Calculated properties

According to DFT-r2SCAN, NaZn2GaO4 (I-42m, tetragonal) has a hole mass in the heaviest direction of 2.00 mₑ, a holes' distance to the next band at their edge of 0.18 eV, an electrons' least distance to the next band, among the states near their edge of 4.25 eV and a holes' least distance to the next band, among the states near their edge of 0.10 eV. According to DFT-r2SCAN, LiLa2FeO6 (R-3) has a hole mass in the heaviest direction of 4.95 mₑ, a holes' distance to the next band at their edge of 0.12 eV, an electrons' least distance to the next band, among the states near their edge of 0.17 eV and a holes' least distance to the next band, among the states near their edge of 0.02 eV.